{"formula": "gaseous NbF4(NCO)⁻", "case": "doublet, anion of: tetrafluoro(isocyanato)niobium", "xc": "ωB97X-D3(BJ)", "zero-point energy [eV]": 0.562, "min. harmonic vib. freq. [cm-1]": 39, "maximum harmonic vibrational wavenumber [cm-1]": 2326}
{"formula": "gaseous AlH(OEt)⁻", "case": "singlet, anion of: ethoxohydridoaluminium", "xc": "ωB97X-D3(BJ)", "zero-point energy [eV]": 2.036}
{"formula": "gaseous Ru(OAc)3", "case": "name: tris(acetato)ruthenium", "xc": "ωB97X-D3(BJ)", "zero-point energy [eV]": 4.279}
{"formula": "gaseous MoF5(NHMe)", "case": "name: pentafluoro(methylamido)molybdenum", "xc": "ωB97X-D3(BJ)", "zero-point energy [eV]": 1.834}
{"formula": "gaseous SiH2(NHtBu)2⁺", "case": "doublet, cation of: bis(tert-butylamino)silane (BTBAS)", "xc": "ωB97X-D3(BJ)", "zero-point energy [eV]": 8.064}
{"formula": "gaseous RuCp(SiH3)(CO)", "case": "name: carbonyl(cyclopentadienyl)(silyl)ruthenium", "xc": "ωB97X-D3(BJ)", "zero-point energy [eV]": 3.240}
{"formula": "gaseous MnCl(CO)3⁻", "case": "doublet, anion of: tricarbonylchloromanganese", "xc": "ωB97X-D3(BJ)", "zero-point energy [eV]": 0.693, "min. harmonic vib. freq. [cm-1]": 56, "maximum harmonic vibrational wavenumber [cm-1]": 2053}
{"formula": "gaseous NCl2⁻", "case": "triplet, in loosely held pieces, anion of: nitrogen dichloride", "xc": "ωB97X-D3(BJ)", "zero-point energy [eV]": 0.077}
{"formula": "gaseous InMe3(NH3)⁻", "case": "doublet, in loosely held pieces, anion of: amminetrimethylindium", "xc": "ωB97X-D3(BJ)", "remark": "the ion is at best metastable", "zero-point energy [eV]": 3.796}
{"formula": "gaseous TiCl3I⁻", "case": "doublet, anion of: trichloroiodotitanium", "xc": "ωB97X-D3(BJ)", "zero-point energy [eV]": 0.115, "min. harmonic vib. freq. [cm-1]": 40, "maximum harmonic vibrational wavenumber [cm-1]": 434}
{"formula": "gaseous GaH(NH2)2⁺", "case": "doublet, cation of: diamidohydridogallium", "xc": "ωB97X-D3(BJ)", "zero-point energy [eV]": 1.552, "min. harmonic vib. freq. [cm-1]": 138, "maximum harmonic vibrational wavenumber [cm-1]": 3697}
{"formula": "gaseous SiH3(NSi2H6)", "case": "name: trisilylamine (TSA)", "xc": "ωB97X-D3(BJ)", "zero-point energy [eV]": 2.271}
{"formula": "gaseous GeMe(CF3)⁻", "case": "doublet, anion of: methyl(trifluoromethyl)germanium", "xc": "ωB97X-D3(BJ)", "zero-point energy [eV]": 1.316}
{"formula": "gaseous MoCl4Br⁻", "case": "triplet, anion of: bromotetrachloromolybdenum", "xc": "ωB97X-D3(BJ)", "zero-point energy [eV]": 0.162, "min. harmonic vib. freq. [cm-1]": 71, "maximum harmonic vibrational wavenumber [cm-1]": 425}
{"formula": "gaseous GaHBr", "case": "name: bromohydridogallium", "xc": "ωB97X-D3(BJ)", "zero-point energy [eV]": 0.163}
{"formula": "gaseous ReBr3", "case": "name: rhenium tribromide", "xc": "ωB97X-D3(BJ)", "zero-point energy [eV]": 0.062}